formula & symmetry & system & functional & remark & result \\
\hline
Hf3ZrC4 & Pm-3m & neutral C vacancy (next to 4 Hf and 2 Zr), 32-atom cell, from the pure elements & PET-MAD-S 1.6 (machine-learned potential) & - & ΔE_f 1.28 eV \\
AgGa4Al3(010) & C2/m & 5.8 Å thick film & r2SCAN & doubtful: the cells may differ in a second way, such as a distortion that only some of them made, so their differences needn't come from the stated change & electron work function 4.33 eV \\